Computed values

crystal; symmetry; case; theory; result
cubic La4InAgS8; F-43m; -; DFT-PBEsol; calculated E_gap 0.56 eV
rhombohedral CdTl4P4S; R3m; at 1.5 GPa; SevenNet-l3i5 (machine-learned potential); volume per atom 27.3 A^3/atom
monoclinic Ga2Ge2O7; C2/m; -; SevenNet-0 (machine-learned potential); lowest optical phonon frequency at Γ (imaginary shown as negative) -58.62 cm-1
monoclinic HfS3; P2_1/m; +1% uniaxial strain along [100]; PET-OMat-S+D3(BJ) (machine-learned potential); volume per atom 20.0 A^3/atom
trigonal In2AlP2As; P3m1; -; DFT-r2SCAN; "lowest optical phonon frequency at Γ (imaginary shown as negative) 51.48 cm-1; mean κ_lat (T = 300 K) 36.80 W m-1 K-1; lattice thermal conductivity κ⊥ (normal to c) at 300 K 39.89 W m-1 K-1; lattice thermal conductivity κL along c at 300 K 30.61 W m-1 K-1; isotopically pure lattice thermal conductivity κ_pure at 300 K, averaged over x, y and z 36.92 W m-1 K-1"
SnGe3O8; Cmmm; -; DFT-PBEsol; incompressibility 217 GPa
hexagonal TiCoSi; P6_3mc; -; DFT-r2SCAN; volume per atom 13.1 A^3/atom
monoclinic LiAgAl2Te2Se2; C2; -; PET-OMat-S (machine-learned potential); formation energy per atom -0.68 eV atom⁻¹